Computed values

MgAu5 (C2/m)
functional: r²SCAN
modulus of rigidity: 24.4 GPa
tensile modulus: 69.1 GPa
Poisson ratio: 0.41
D_calc: 16 g/cc
B: 135 GPa
Ranganathan–Ostoja-Starzewski anisotropy index: 0.78

MnAuAl (P6_3/mmc)
functional: r²SCAN
modulus of rigidity: 55.5 GPa
tensile modulus: 144 GPa
Poisson ratio: 0.30
D_calc: 9.74 g/cc
B: 118 GPa
Ranganathan–Ostoja-Starzewski anisotropy index: 0.26